First-principles data

At the r2SCAN+U+rVV10 level, VMoO2 [#7] shows a shear modulus of 66 GPa and a Young's modulus of 175 GPa.